Computed values

r2SCAN meta-GGA predicts that tetragonal ScYB12 (space group P4/mmm) has a cell volume per atom of 9.7 Å³ per atom. r2SCAN meta-GGA gives hexagonal Al3Pt2IrZr3 (space group P-62m) a K0 of 167 GPa. HSE06 hybrid DFT predicts that rhombohedral TaRu3Ba4O12 (space group R-3m) has a calculated bandgap of 1.60 eV. r2SCAN meta-GGA gives tetragonal AlPdMg2Ba (space group P4/mmm) an imaginary part of the dielectric constant due to interband transitions at 3 eV of 13 and an imaginary part of the dielectric constant due to interband transitions at 5 eV of 3.8.